DFT results

[GGA-PBE] Zn₄Sn₂SiGeN₈ in P1, (001) biaxial strain, ε = -1%: lattice parameter a = 5.298 Å, cell parameter along the b axis = 5.601 Å, cell length c = 6.643 Å, D_calc = 5.995 g cm⁻³, average nearest-neighbour interatomic distance = 1.905 Å, minimum first-shell distance around Zn = 2.023 Å